r2SCAN on HSE06 geometries gives Si(Hf)–Si(Hf) in baddeleyite-type HfO2 (charge +1, spin 1/2, about C1 symmetry, nucleus: O with 3 Hf at 2.02 to 2.17 Å, 4.8 Å from the atom with the most spin) (remark: in a test radical the isotropic part was over 25% off the all-electron value) a ¹⁷O isotropic hyperfine coupling constant of -5.69 MHz and a ¹⁷O anisotropic HFCC A_aniso (A∥ = A_iso + 2A_aniso) of -4.48 MHz.

HSE gives Ni on Al's site in α-Al2O3 in R-3c (charge 0, spin 1/2, about C1 symmetry, nucleus: O with 1 Ni at 1.87 Å and 3 Al at 1.87 to 2.00 Å, 1.87 Å from the atom with the most spin) a ¹⁷O isotropic hyperfine coupling constant of 1.48 MHz, a ¹⁷O anisotropic HFCC A_aniso (A∥ = A_iso + 2A_aniso) of 5.35 MHz, a ¹⁷O NQCC of -5.69 MHz, an asymmetry parameter of the electric-field-gradient (EFG) tensor of 0.57, a N↑ − N↓ in the atom's Voronoi cell of -0.041 electrons and an integrated s spin density inside the atomic PAW sphere of -0.001 electrons.